compound  symmetry  system  theory  strain energy E<sub>s</sub> [meV atom⁻¹]  applied uniaxial stress (σ > 0 for tension) [GPa]
brucite MgH2O2  P-3m1  +1% uniaxial strain along [11-20], other dimensions held  PET-OMat-S+D3(BJ) (machine-learned potential)  0.379  1.565